{"formula": "amorphous In2O3", "case": "In atom (with a share of the trapped electrons; neighbours O at 2.16, 2.17, 2.26 and 2.28 Å; nearest metal In at 2.93 Å; 3.53 Å from the defect) at interstitial H (charge -1; as a hydroxyl; nearest metals In at 2.6 Å, In at 2.7 Å, In at 3.0 Å, In at 3.2 Å and In at 3.2 Å)", "xc": "r²SCAN", "remark": "such values missed their lab check, which had only other elements; a learned potential made the glass; it may ionize in a larger cell; metals trap two of the electrons, and in HSE06 such forms are almost never as stable as charge +1; includes a lasting rearrangement of the glass", "quadrupole coupling C_Q of ¹¹⁵In [MHz]": 204, "field-gradient asymmetry η": 0.53}
{"formula": "glassy InGaZnO4", "case": "In atom (with a share of the trapped electrons; neighbours O at 2.09, 2.20 and 2.22 Å; nearest metal Zn at 2.91 Å; 3.87 Å from the defect) at interstitial H (charge -1; as a hydroxyl; nearest metals Zn at 2.3 Å, Ga at 2.5 Å, Zn at 2.8 Å, Ga at 2.9 Å and Ga at 3.2 Å)", "xc": "LAK on r2SCAN geometries", "remark": "such values missed their lab check, which had only other elements; a learned potential made the glass; it may ionize in a larger cell; metals trap two of the electrons, and in HSE06 such forms are almost never as stable as charge +1; includes a lasting rearrangement of the glass", "quadrupole coupling C_Q of ¹¹⁵In [MHz]": 248, "field-gradient asymmetry η": 0.27}
{"formula": "a-In–Ga–Zn–O with cation ratio In:Ga:Zn = 2:1:1", "case": "In atom (bonded to 5 O; 3.32 Å from the defect) at an O vacancy (charge +2; the missing O was bonded to 1 In and 2 Ga; nearest metals In at 2.1 Å, Ga at 2.6 Å, Ga at 2.7 Å, Zn at 3.2 Å and In at 3.3 Å)", "xc": "LAK on r2SCAN geometries", "remark": "such values missed their lab check, which had only other elements; a learned potential made the glass", "quadrupole coupling C_Q of ¹¹⁵In [MHz]": 206}
{"formula": "a-In–Ga–Zn–O with cation ratio In:Ga:Zn = 2:2:1", "case": "In atom (bonded to 6 O at 2.13 to 2.24 Å), quenched structure 5, no defects", "xc": "r²SCAN", "remark": "such values missed their lab check, which had only other elements; a learned potential made the glass", "quadrupole coupling C_Q of ¹¹⁵In [MHz]": 136, "field-gradient asymmetry η": 0.54}
{"formula": "amorphous In-Zn-O with In:Zn = 1:5", "case": "In atom (bonded to 6 O; 3.60 Å from the defect) at an O vacancy (charge +2; the missing O was bonded to 4 Zn; nearest metals Zn at 1.9 Å, Zn at 2.3 Å, Zn at 2.3 Å, Zn at 2.6 Å and Zn at 3.1 Å)", "xc": "LAK on r2SCAN geometries", "remark": "such values missed their lab check, which had only other elements; a learned potential made the glass", "quadrupole coupling C_Q of ¹¹⁵In [MHz]": 110}
{"formula": "amorphous In-Zn-O with In:Zn = 1:2", "case": "In atom (bonded to 6 O; 2.55 Å from the defect) at interstitial H (charge -1; as a hydroxyl; nearest metals Zn at 2.4 Å, Zn at 2.5 Å, In at 2.6 Å, In at 2.6 Å and In at 2.8 Å)", "xc": "LAK on r2SCAN geometries", "remark": "such values missed their lab check, which had only other elements; a learned potential made the glass; it may ionize in a larger cell; metals trap two of the electrons, and in HSE06 such forms are almost never as stable as charge +1; includes a lasting rearrangement of the glass", "quadrupole coupling C_Q of ¹¹⁵In [MHz]": -137}
{"formula": "a-In–Ga–Zn–O with cation ratio In:Ga:Zn = 3:1:1", "case": "In atom (bonded to 5 O at 2.09 to 2.22 Å), quenched structure 1, no defects", "xc": "r²SCAN", "remark": "such values missed their lab check, which had only other elements; a learned potential made the glass", "quadrupole coupling C_Q of ¹¹⁵In [MHz]": 129, "field-gradient asymmetry η": 0.68}
{"formula": "a-In–Ga–Zn–O with cation ratio In:Ga:Zn = 3:2:1", "case": "In atom (bonded to 5 O; to 4 O without the defect; 2.76 Å from the defect) at interstitial H (charge -1; as a hydroxyl; nearest metals Ga at 2.4 Å, In at 2.8 Å, In at 2.9 Å, In at 3.1 Å and Ga at 3.1 Å)", "xc": "HSE06 on r2SCAN geometries", "remark": "such values missed their lab check, which had only other elements; a learned potential made the glass; metals trap two of the electrons, and in HSE06 such forms are almost never as stable as charge +1; includes a lasting rearrangement of the glass; the sign means little, as η is near 1", "quadrupole coupling C_Q of ¹¹⁵In [MHz]": 221}
{"formula": "amorphous In-Ga-Zn oxide (In:Ga:Zn = 4:2:3)", "case": "In atom (bonded to 6 O; 3.78 Å from the defect) at interstitial H (charge -1; as H on metal; nearest metals Zn at 1.7 Å, In at 2.0 Å, Ga at 2.5 Å, Zn at 3.0 Å and In at 3.1 Å)", "xc": "HSE06 on r2SCAN geometries", "remark": "such values missed their lab check, which had only other elements; a learned potential made the glass; usually not the lowest form at this charge; includes a lasting rearrangement of the glass", "quadrupole coupling C_Q of ¹¹⁵In [MHz]": 175}
{"formula": "amorphous In-Ga-O with In:Ga = 3:1", "case": "In atom (bonded to 6 O; 3.47 Å from the defect) at interstitial H (charge +1; as a hydroxyl; nearest metals Ga at 2.4 Å, In at 2.5 Å, Ga at 2.5 Å, In at 2.5 Å and In at 2.6 Å)", "xc": "LAK on r2SCAN geometries", "remark": "such values missed their lab check, which had only other elements; a learned potential made the glass; the structure isn't a minimum in HSE06", "quadrupole coupling C_Q of ¹¹⁵In [MHz]": -155}
{"formula": "a-In–Ga–Zn–O with cation ratio In:Ga:Zn = 3:1:2", "case": "In atom (bonded to 5 O at 2.16 to 2.36 Å), quenched structure 2, no defects", "xc": "LAK on r2SCAN geometries", "remark": "such values missed their lab check, which had only other elements; a learned potential made the glass", "quadrupole coupling C_Q of ¹¹⁵In [MHz]": 119}
{"formula": "amorphous In-Zn oxide (In:Zn = 1:1)", "case": "In atom (bonded to 6 O; 3.75 Å from the defect) at interstitial H (charge +1; as a hydroxyl; nearest metals In at 2.3 Å, Zn at 2.5 Å, In at 2.6 Å, In at 2.6 Å and In at 2.9 Å)", "xc": "HSE06 on r2SCAN geometries", "remark": "such values missed their lab check, which had only other elements; a learned potential made the glass", "quadrupole coupling C_Q of ¹¹⁵In [MHz]": 134}
{"formula": "amorphous In-Zn-O with In:Zn = 1:3", "case": "In atom (with a share of the trapped electrons; neighbours O at 2.14, 2.20, 2.20, 2.23 and 2.31 Å; nearest metal Zn at 3.02 Å; 4.45 Å from the defect) at interstitial H (charge -1; as a hydroxyl; nearest metals Zn at 2.3 Å, Zn at 2.4 Å, In at 2.7 Å, Zn at 2.7 Å and Zn at 2.8 Å)", "xc": "LAK on r2SCAN geometries", "remark": "such values missed their lab check, which had only other elements; a learned potential made the glass; it may ionize in a larger cell; metals trap two of the electrons, and in HSE06 such forms are almost never as stable as charge +1", "quadrupole coupling C_Q of ¹¹⁵In [MHz]": -140, "field-gradient asymmetry η": 0.40}
{"formula": "a-In–Ga–Zn–O with cation ratio In:Ga:Zn = 4:1:1", "case": "In atom (neighbours O at 2.06, 2.06, 2.16 and 2.20 Å; H at 2.05 Å; nearest metal Ga at 3.23 Å; 2.05 Å from the defect) at an O vacancy holding two H (charge 0; as two H on metals; the missing O was bonded to 4 In; nearest metals In at 2.2 Å, In at 2.2 Å, In at 2.2 Å, In at 2.3 Å and In at 3.7 Å)", "xc": "HSE06 on r2SCAN geometries", "remark": "such values missed their lab check, which had only other elements; a learned potential made the glass; includes a lasting rearrangement of the glass", "quadrupole coupling C_Q of ¹¹⁵In [MHz]": 219, "field-gradient asymmetry η": 0.81}
{"formula": "a-In–Ga–Zn–O with cation ratio In:Ga:Zn = 10:1:1", "case": "In atom (bonded to 5 O; to 6 O without the defect; 2.52 Å from the defect) at interstitial H (charge -1; as H on metal; nearest metals In at 2.0 Å, In at 2.0 Å, In at 2.5 Å, In at 3.0 Å and Zn at 3.1 Å)", "xc": "HSE06 on r2SCAN geometries", "remark": "such values missed their lab check, which had only other elements; a learned potential made the glass; usually not the lowest form at this charge", "quadrupole coupling C_Q of ¹¹⁵In [MHz]": 281}
{"formula": "amorphous In-Zn oxide (In:Zn = 2:1)", "case": "In atom (bonded to 5 O; 2.54 Å from the defect) at an O vacancy holding two H (charge +2; as one H on metal and a hydroxyl; the missing O was bonded to 4 In; nearest metals In at 2.1 Å, In at 2.2 Å, In at 2.7 Å, In at 3.1 Å and In at 3.5 Å)", "xc": "LAK on r2SCAN geometries", "remark": "such values missed their lab check, which had only other elements; a learned potential made the glass", "quadrupole coupling C_Q of ¹¹⁵In [MHz]": -350}